DFT results

crystal & symmetry & system & theory & remark & isotropic hyperfine constant a(²⁹Si) [MHz] & axial component b of the ²⁹Si hyperfine tensor (A∥ = a + 2b) [MHz] \\
\hline
diamond cubic Si & - & Al$_{\mathrm{Si}}$-Fe$_{\mathrm{i}}$ complex, charge +1, spin 2, about Cs symmetry, nucleus: Si with 4 Si at 2.36 to 2.41 Å and 1 Fe at 2.73 Å, 2.73 Å from the atom with the most spin & PBEsol on HSE06 geometries & the isotropic part lacks core polarization & -4.15 & -1.17 \\
alpha-quartz SiO$_2$ & P3$_2$21 & Zr$_{\mathrm{Si}}$-V$_{\mathrm{O}}$ complex, charge -1, spin 1/2, about C1 symmetry, nucleus: Si with 3 O at 1.68 Å, 2.66 Å from the atom with the most spin & HSE06 & the isotropic part lacks core polarization & 79.0 & -6.44 \\
4H-SiC & P6$_3$mc & B$_{\mathrm{C}}$-V$_{\mathrm{C}}$ complex, 4H polytype, charge 0, spin 1/2, on the quasi-cubic site of C and the quasi-cubic site of C, about C1 symmetry, nucleus: Si with 3 C at 1.85 to 1.91 Å, with the most spin & HSE06 & the isotropic part lacks core polarization & -176 & -24.1 \\
beta-Si$_3$N$_4$ & P6$_3$/m & Si$_{\mathrm{N}}$-V$_{\mathrm{N}}$ complex, charge -3, spin 1/2, on the N site with 3 Si at a mean 1.74 Å and the N site with 3 Si at a mean 1.74 Å, about C1 symmetry, nucleus: Si with 3 N at 1.85 to 1.90 Å and 1 Si at 2.34 Å, with the most spin & r²SCAN on HSE06 geometries & the isotropic part lacks core polarization & -328 & -18.0 \\